| formula | case | theory | remark | net GPC (Ir, 300 °C) [atoms/nm²] |
|---|---|---|---|---|
| thermal ALD of Ir on Ir(111) using IrF6 followed by AlH3(N(CH3)3) | doses: 10 Pa for 2 s then 100 Pa for 10 s, with 5 s purges | a mean-field microkinetic model on RPBE//rev-vdW-DF2 (worse than guessing on published processes) | this model missed its lab check; the cycles deposit an excess of the co-reactant's metal; the co-reactant alone keeps depositing its own metal | 0.082 |